Simulation summary

NiCl2 (space group Fm-3m) by vdW-DF-cx → net spin moment 0.67 μ_B/atom